r²SCAN gives Ni3Ge4 (C2/m) a ħω_ph at 50% of cumulative ρ(77 K) of 14 meV.